First-principles data

[GFN1-xTB (tight binding)] hexagonal Mo2WTaSe8 (#187) (remark: doubtful: it relaxed to a cell whose proportions differ from the given one's by over 8%): mean density of states in a window of roughly ±0.4 eV centred on EF = 0.367 states/eV per atom
[DFT-r2SCAN] monoclinic Cd7Se6Te (#12): mean density of states in a window of roughly ±0.4 eV centred on EF = 0.161 states/eV per atom
[DFT-HSE06] orthorhombic Sn3Ag3Y3SrBa2 (#44): mean density of states in a window of roughly ±0.4 eV centred on EF = 0.454 states/eV per atom
[MGGAC] HfPdFeGa (I-4m2), +3.6% shear strain between [001] and [110]: mean density of states in a window of roughly ±0.4 eV centred on EF = 0.526 states/eV per atom, largest single-site spin moment (m_max) = 1.915 μ_B
[r2SCAN+rVV10] tetragonal In8CuAgNi2 (#89): mean density of states in a window of roughly ±0.4 eV centred on EF = 0.413 states/eV per atom
[HSEsol] PbSn2HgSe4 (Cmmm) (remark: doubtful): mean density of states in a window of roughly ±0.4 eV centred on EF = 0.110 states/eV per atom
[vdW-DF2] Nb3MoAl4 (P-1): mean density of states in a window of roughly ±0.4 eV centred on EF = 0.714 states/eV per atom
[DFT-r2SCAN] orthorhombic CuCaSrO2F2 (#63), at the lattice parameters of SrPbCuO2F2: mean density of states in a window of roughly ±0.4 eV centred on EF = 0.108 states/eV per atom, arithmetic mean of the Voigt and Reuss shear moduli = 41.48 GPa, Young's modulus E in the Hill approximation = 103.8 GPa, Poisson's ratio νH in the Hill approximation = 0.251, polycrystalline P-wave velocity = 5.449 km s⁻¹, polycrystalline transverse sound velocity = 3.140 km s⁻¹
[WC] orthorhombic SnIn5Ru6 (#65), +2% equibiaxial strain in (001): mean density of states in a window of roughly ±0.4 eV centred on EF = 1.001 states/eV per atom
[DFT-PBEsol] triclinic Pt3PdLa4Si4 (#1), C2 site ordering: mean density of states in a window of roughly ±0.4 eV centred on EF = 0.667 states/eV per atom
[DFT-r2SCAN] monoclinic Ta2AlTiO8 (#3): mean density of states in a window of roughly ±0.4 eV centred on EF = 0.195 states/eV per atom, spin polarization around the Fermi energy = 72.85 %, largest single-site spin moment (m_max) = 0.730 μ_B
[OFR2] orthorhombic CoNbGe (#62): mean density of states in a window of roughly ±0.4 eV centred on EF = 0.599 states/eV per atom
[r2SCAN-L] monoclinic Si5Te6 (#12), at the lattice parameters of Si5Se6: mean density of states in a window of roughly ±0.4 eV centred on EF = 0.332 states/eV per atom
[BLYP] tetragonal Al4NiCo5Ti2 (#139), +1.5% [001] uniaxial strain, lateral dimensions fixed: mean density of states in a window of roughly ±0.4 eV centred on EF = 0.696 states/eV per atom
[SCAN] W2Pt2AlCu (P21/m): mean density of states in a window of roughly ±0.4 eV centred on EF = 0.494 states/eV per atom
[rVV10] NbPt4Se8Te2 (P3m1): mean density of states in a window of roughly ±0.4 eV centred on EF = 0.390 states/eV per atom, arithmetic mean of the Voigt and Reuss shear moduli = 25.85 GPa, Young's modulus E in the Hill approximation = 65.63 GPa, elastic stiffness constant C11 = 134.2 GPa, elastic stiffness constant C12 = 44.46 GPa, elastic stiffness constant C13 = 30.51 GPa
[SCAN+rVV10] monoclinic Bi2In8AsP3 (#6): mean density of states in a window of roughly ±0.4 eV centred on EF = 0.341 states/eV per atom
[OFR2] AgSnBi (P-43m): mean density of states in a window of roughly ±0.4 eV centred on EF = 0.528 states/eV per atom
[DFT-PBEsol] tetragonal Sn8GePb7 (#81), pressure: 1 GPa: mean density of states in a window of roughly ±0.4 eV centred on EF = 0.194 states/eV per atom
[DFT-PBEsol] tetragonal Mn5ZrHf4 (#123), spin-paired calculation (remark: doubtful): mean density of states in a window of roughly ±0.4 eV centred on EF = 1.489 states/eV per atom
[DFT-PBEsol] Zr3Bi2P (Cmcm): mean density of states in a window of roughly ±0.4 eV centred on EF = 0.556 states/eV per atom, arithmetic mean of the Voigt and Reuss shear moduli = 65.45 GPa, Young's modulus E in the Hill approximation = 164.0 GPa, Poisson's ratio νH in the Hill approximation = 0.253, polycrystalline P-wave velocity = 4.659 km s⁻¹, polycrystalline transverse sound velocity = 2.680 km s⁻¹
[DFT-PBEsol] orthorhombic SnAl2GaRhSc3Ge (#46): mean density of states in a window of roughly ±0.4 eV centred on EF = 0.359 states/eV per atom, total energy with respect to the Pm-ordered phase = 2.320 meV/atom
[TM] orthorhombic Nb4Ti2ZrHfGe4 (#38), pressure: 16 GPa: mean density of states in a window of roughly ±0.4 eV centred on EF = 0.497 states/eV per atom
[r2SCAN+SOC] hexagonal TiZr3Sb4 (#187), ordered, space group P-6m2, 0% unlike pairs: mean density of states in a window of roughly ±0.4 eV centred on EF = 0.555 states/eV per atom